Simulation summary

Crystal, Symmetry, Method, Calculated band gap [eV]
Zn3CdC4N8, No. 166, r²SCAN, 2.44